Relaxed structures from a DFT study of octafluorocyclobutane adsorbed on bare GaN(10-10)

They can include metastable forms and reference structures, such as a clean host or a free molecule. Learned potentials proposed many of the starting structures, and made any amorphous part.

A slab (C4F8Ga48N48), relaxed in r2SCAN+rVV10 with the first 48 atoms held:
108
Lattice="10.8451 0 0 -4.9375 9.0948 0 0 0 30" pbc="T T F"
N 8.517 0.959 5
N 0.464 2.475 5
N 3.256 3.991 5
N 6.048 5.507 5
N -2.005 7.022 5
N 0.787 8.538 5
Ga 1.319 0.9 5.248
Ga 4.111 2.416 5.248
Ga 6.903 3.932 5.249
Ga -1.15 5.448 5.248
Ga 1.642 6.963 5.248
Ga 4.434 8.479 5.248
Ga 6.825 0.746 5.797
Ga -1.228 2.262 5.797
Ga 1.564 3.777 5.797
Ga 4.356 5.293 5.797
Ga -3.697 6.809 5.797
Ga -0.904 8.325 5.797
N 3.105 0.939 5.881
N 5.897 2.455 5.882
N -2.155 3.97 5.882
N 0.637 5.486 5.881
N 3.429 7.002 5.881
N -4.624 8.518 5.881
N 7.118 0.207 7.729
N -0.935 1.723 7.729
N 1.857 3.238 7.729
N 4.649 4.754 7.729
N -3.404 6.27 7.729
N -0.612 7.786 7.729
Ga -0.011 0.02 7.779
Ga 2.781 1.536 7.779
Ga 5.574 3.052 7.779
Ga -2.48 4.567 7.779
Ga 0.313 6.083 7.779
Ga 3.105 7.599 7.779
N 1.699 0.199 8.649
Ga 8.215 1.515 8.622
N 4.491 1.715 8.649
Ga 0.163 3.03 8.622
N 7.283 3.232 8.65
Ga 2.955 4.546 8.622
N -0.769 4.747 8.649
Ga 5.747 6.062 8.622
N 2.023 6.262 8.649
Ga -2.306 7.577 8.622
N 4.815 7.778 8.649
Ga 0.486 9.093 8.622
Ga 1.396 0.758 10.507
N 8.518 0.957 10.48
Ga 4.189 2.273 10.508
N 0.465 2.472 10.477
Ga 6.981 3.788 10.51
N 3.258 3.988 10.479
Ga -1.072 5.304 10.509
N 6.049 5.504 10.481
Ga 1.72 6.82 10.509
N -2.003 7.02 10.48
Ga 4.512 8.336 10.508
N 0.789 8.536 10.481
Ga 6.808 0.779 11.348
Ga -1.245 2.296 11.348
Ga 1.545 3.811 11.346
Ga 4.338 5.326 11.347
Ga -3.714 6.841 11.347
Ga -0.922 8.357 11.347
N 3.091 0.963 11.4
N 5.883 2.48 11.401
N -2.17 3.997 11.401
N 0.622 5.513 11.401
N 3.415 7.028 11.4
N -4.637 8.543 11.4
N 7.132 0.182 13.246
N -0.92 1.699 13.236
N 1.869 3.215 13.231
N 4.662 4.728 13.244
N -3.389 6.246 13.246
N -0.6 7.761 13.246
Ga 2.796 1.509 13.328
Ga 5.59 3.021 13.335
Ga -2.46 4.536 13.336
Ga 0.327 6.05 13.336
Ga 3.12 7.568 13.333
Ga 5.911 9.086 13.327
Ga 5.344 0.145 13.874
Ga 8.141 1.659 13.876
Ga 0.088 3.171 13.884
Ga 2.874 4.688 13.873
Ga 5.667 6.207 13.873
Ga -2.387 7.726 13.874
N 1.695 0.207 14.14
N 4.487 1.718 14.132
N 7.283 3.232 14.132
N -0.769 4.746 14.137
N 2.021 6.264 14.131
N 4.814 7.781 14.128
F 1.781 2.518 16.195
F -0.507 1.184 16.308
F -4.34 8.464 16.892
C 0.442 0.667 17.113
F 2.872 0.821 17.073
C 1.753 1.535 17.115
C 0.197 1.045 18.621
C 1.4 2.052 18.559
F 1.005 3.33 18.565
F 9.856 1.593 18.884
F 0.426 0.018 19.447
F 2.35 1.859 19.474

A slab (C4F8Ga48N48), relaxed in r2SCAN+rVV10 with the first 48 atoms held:
108
Lattice="10.8451 0 0 -4.9375 9.0948 0 0 0 30" pbc="T T F"
N 8.517 0.959 5
N 0.464 2.475 5
N 3.256 3.991 5
N 6.048 5.507 5
N -2.005 7.022 5
N 0.787 8.538 5
Ga 1.319 0.9 5.248
Ga 4.111 2.416 5.248
Ga 6.903 3.932 5.249
Ga -1.15 5.448 5.248
Ga 1.642 6.963 5.248
Ga 4.434 8.479 5.248
Ga 6.825 0.746 5.797
Ga -1.228 2.262 5.797
Ga 1.564 3.777 5.797
Ga 4.356 5.293 5.797
Ga -3.697 6.809 5.797
Ga -0.904 8.325 5.797
N 3.105 0.939 5.881
N 5.897 2.455 5.882
N -2.155 3.97 5.882
N 0.637 5.486 5.881
N 3.429 7.002 5.881
N -4.624 8.518 5.881
N 7.118 0.207 7.729
N -0.935 1.723 7.729
N 1.857 3.238 7.729
N 4.649 4.754 7.729
N -3.404 6.27 7.729
N -0.612 7.786 7.729
Ga -0.011 0.02 7.779
Ga 2.781 1.536 7.779
Ga 5.574 3.052 7.779
Ga -2.48 4.567 7.779
Ga 0.313 6.083 7.779
Ga 3.105 7.599 7.779
N 1.699 0.199 8.649
Ga 8.215 1.515 8.622
N 4.491 1.715 8.649
Ga 0.163 3.03 8.622
N 7.283 3.232 8.65
Ga 2.955 4.546 8.622
N -0.769 4.747 8.649
Ga 5.747 6.062 8.622
N 2.023 6.262 8.649
Ga -2.306 7.577 8.622
N 4.815 7.778 8.649
Ga 0.486 9.093 8.622
Ga 1.397 0.758 10.507
N 8.518 0.957 10.48
Ga 4.189 2.273 10.509
N 0.466 2.473 10.479
Ga 6.981 3.788 10.51
N 3.258 3.989 10.479
Ga -1.072 5.303 10.509
N 6.049 5.503 10.48
Ga 1.72 6.819 10.509
N -2.003 7.02 10.48
Ga 4.511 8.336 10.508
N 0.789 8.536 10.48
Ga 6.808 0.779 11.348
Ga -1.244 2.295 11.35
Ga 1.546 3.81 11.348
Ga 4.338 5.326 11.347
Ga -3.715 6.841 11.346
Ga -0.921 8.358 11.347
N 3.091 0.964 11.401
N 5.883 2.48 11.402
N -2.169 3.996 11.402
N 0.622 5.512 11.402
N 3.414 7.028 11.401
N -4.638 8.543 11.398
N 7.131 0.182 13.246
N -0.919 1.7 13.242
N 1.87 3.216 13.236
N 4.663 4.728 13.244
N -3.39 6.244 13.243
N -0.599 7.761 13.245
Ga 2.795 1.509 13.33
Ga 5.59 3.021 13.336
Ga -2.459 4.537 13.336
Ga 0.326 6.05 13.336
Ga 3.12 7.568 13.334
Ga 5.91 9.085 13.324
Ga 5.343 0.145 13.876
Ga 8.14 1.66 13.876
Ga 0.088 3.175 13.887
Ga 2.875 4.69 13.873
Ga 5.668 6.206 13.873
Ga -2.387 7.724 13.867
N 1.694 0.203 14.133
N 4.487 1.718 14.133
N 7.283 3.233 14.133
N -0.772 4.75 14.14
N 2.021 6.264 14.132
N 4.814 7.78 14.127
F 1.031 2.346 16.149
F 10.267 0.879 16.433
C 0.566 1.349 16.932
F -3.621 8.087 16.879
F 2.856 0.552 17.03
C 1.596 0.221 17.314
C 0.447 1.743 18.448
F 1.121 2.865 18.729
C 1.252 0.454 18.834
F -0.794 1.818 18.923
F -4.478 8.588 19.324
F 2.297 0.644 19.637

A slab (C4F8Ga48N48), relaxed in r2SCAN+rVV10 with the first 48 atoms held:
108
Lattice="10.8451 0 0 -4.9375 9.0948 0 0 0 30" pbc="T T F"
N 8.517 0.959 5
N 0.464 2.475 5
N 3.256 3.991 5
N 6.048 5.507 5
N -2.005 7.022 5
N 0.787 8.538 5
Ga 1.319 0.9 5.248
Ga 4.111 2.416 5.248
Ga 6.903 3.932 5.249
Ga -1.15 5.448 5.248
Ga 1.642 6.963 5.248
Ga 4.434 8.479 5.248
Ga 6.825 0.746 5.797
Ga -1.228 2.262 5.797
Ga 1.564 3.777 5.797
Ga 4.356 5.293 5.797
Ga -3.697 6.809 5.797
Ga -0.904 8.325 5.797
N 3.105 0.939 5.881
N 5.897 2.455 5.882
N -2.155 3.97 5.882
N 0.637 5.486 5.881
N 3.429 7.002 5.881
N -4.624 8.518 5.881
N 7.118 0.207 7.729
N -0.935 1.723 7.729
N 1.857 3.238 7.729
N 4.649 4.754 7.729
N -3.404 6.27 7.729
N -0.612 7.786 7.729
Ga -0.011 0.02 7.779
Ga 2.781 1.536 7.779
Ga 5.574 3.052 7.779
Ga -2.48 4.567 7.779
Ga 0.313 6.083 7.779
Ga 3.105 7.599 7.779
N 1.699 0.199 8.649
Ga 8.215 1.515 8.622
N 4.491 1.715 8.649
Ga 0.163 3.03 8.622
N 7.283 3.232 8.65
Ga 2.955 4.546 8.622
N -0.769 4.747 8.649
Ga 5.747 6.062 8.622
N 2.023 6.262 8.649
Ga -2.306 7.577 8.622
N 4.815 7.778 8.649
Ga 0.486 9.093 8.622
Ga 1.397 0.756 10.509
N 8.518 0.957 10.481
Ga 4.189 2.272 10.509
N 0.465 2.472 10.48
Ga 6.98 3.789 10.509
N 3.258 3.988 10.481
Ga -1.073 5.305 10.507
N 6.049 5.504 10.479
Ga 1.72 6.82 10.509
N -2.003 7.02 10.477
Ga 4.513 8.336 10.509
N 0.789 8.535 10.48
Ga 6.806 0.778 11.348
Ga -1.245 2.293 11.347
Ga 1.547 3.809 11.348
Ga 4.339 5.326 11.348
Ga -3.714 6.843 11.346
Ga -0.924 8.357 11.348
N 3.091 0.965 11.402
N 5.884 2.48 11.401
N -2.168 3.995 11.4
N 0.622 5.51 11.4
N 3.415 7.028 11.4
N -4.639 8.545 11.401
N 7.131 0.181 13.246
N -0.921 1.698 13.246
N 1.869 3.212 13.246
N 4.664 4.728 13.245
N -3.39 6.247 13.231
N -0.6 7.76 13.237
Ga 2.797 1.502 13.337
Ga 5.59 3.02 13.335
Ga -2.465 4.54 13.328
Ga 0.329 6.055 13.328
Ga 3.122 7.569 13.334
Ga -4.929 9.084 13.336
Ga 5.342 0.14 13.876
Ga 8.136 1.66 13.874
Ga 0.082 3.178 13.874
Ga 2.876 4.691 13.873
Ga 5.672 6.207 13.873
Ga -2.384 7.717 13.884
N 1.699 0.199 14.137
N 4.49 1.716 14.132
N 7.283 3.235 14.131
N -0.774 4.754 14.14
N 2.021 6.264 14.129
N 4.815 7.78 14.131
F -2.771 5.919 16.193
F -0.412 7.125 16.316
F 0.515 5.213 16.894
F -1.936 4.084 17.075
C -1.932 5.413 17.115
C -0.492 6.044 17.117
C -2.18 5.989 18.558
C -0.68 6.449 18.626
F -3.035 7.018 18.559
F -0.492 7.74 18.897
F 0.052 5.691 19.45
F -2.54 5.088 19.471

A slab (C4F8Ga48N48), relaxed in r2SCAN+rVV10 with the first 48 atoms held:
108
Lattice="10.8451 0 0 -4.9375 9.0948 0 0 0 30" pbc="T T F"
N 8.517 0.959 5
N 0.464 2.475 5
N 3.256 3.991 5
N 6.048 5.507 5
N -2.005 7.022 5
N 0.787 8.538 5
Ga 1.319 0.9 5.248
Ga 4.111 2.416 5.248
Ga 6.903 3.932 5.249
Ga -1.15 5.448 5.248
Ga 1.642 6.963 5.248
Ga 4.434 8.479 5.248
Ga 6.825 0.746 5.797
Ga -1.228 2.262 5.797
Ga 1.564 3.777 5.797
Ga 4.356 5.293 5.797
Ga -3.697 6.809 5.797
Ga -0.904 8.325 5.797
N 3.105 0.939 5.881
N 5.897 2.455 5.882
N -2.155 3.97 5.882
N 0.637 5.486 5.881
N 3.429 7.002 5.881
N -4.624 8.518 5.881
N 7.118 0.207 7.729
N -0.935 1.723 7.729
N 1.857 3.238 7.729
N 4.649 4.754 7.729
N -3.404 6.27 7.729
N -0.612 7.786 7.729
Ga -0.011 0.02 7.779
Ga 2.781 1.536 7.779
Ga 5.574 3.052 7.779
Ga -2.48 4.567 7.779
Ga 0.313 6.083 7.779
Ga 3.105 7.599 7.779
N 1.699 0.199 8.649
Ga 8.215 1.515 8.622
N 4.491 1.715 8.649
Ga 0.163 3.03 8.622
N 7.283 3.232 8.65
Ga 2.955 4.546 8.622
N -0.769 4.747 8.649
Ga 5.747 6.062 8.622
N 2.023 6.262 8.649
Ga -2.306 7.577 8.622
N 4.815 7.778 8.649
Ga 0.486 9.093 8.622
Ga 1.397 0.756 10.509
N 8.518 0.956 10.48
Ga 4.188 2.272 10.509
N 0.466 2.472 10.48
Ga 6.98 3.789 10.509
N 3.258 3.989 10.48
Ga -1.072 5.305 10.507
N 6.05 5.505 10.481
Ga 1.72 6.82 10.509
N -2.003 7.02 10.479
Ga 4.513 8.335 10.509
N 0.789 8.536 10.479
Ga 6.807 0.778 11.347
Ga -1.246 2.293 11.346
Ga 1.548 3.81 11.347
Ga 4.339 5.327 11.348
Ga -3.713 6.843 11.35
Ga -0.922 8.358 11.348
N 3.091 0.965 11.401
N 5.883 2.48 11.401
N -2.169 3.995 11.398
N 0.623 5.511 11.4
N 3.415 7.027 11.402
N -4.638 8.544 11.401
N 7.132 0.181 13.244
N -0.921 1.697 13.243
N 1.87 3.214 13.245
N 4.663 4.729 13.246
N -3.388 6.247 13.242
N -0.599 7.763 13.236
Ga 2.795 1.503 13.336
Ga 5.588 3.021 13.334
Ga 8.379 4.537 13.324
Ga 0.327 6.056 13.33
Ga 3.122 7.568 13.335
Ga -4.928 9.084 13.335
Ga 5.344 0.143 13.872
Ga 8.137 1.659 13.873
Ga 0.082 3.176 13.867
Ga 2.875 4.693 13.875
Ga 5.671 6.207 13.875
Ga -2.381 7.722 13.886
N 1.697 0.202 14.14
N 4.489 1.716 14.131
N 7.283 3.233 14.127
N -0.774 4.751 14.132
N 2.018 6.266 14.133
N 4.815 7.78 14.132
F -1.437 6.899 16.146
F 7.801 5.431 16.432
F -1.147 3.546 16.879
C -1.901 5.903 16.931
F 0.39 5.108 17.032
C -0.871 4.775 17.314
C -2.02 6.299 18.446
F -1.344 7.42 18.726
C -1.217 5.009 18.834
F -3.261 6.376 18.92
F -2.012 4.049 19.322
F -0.173 5.198 19.639
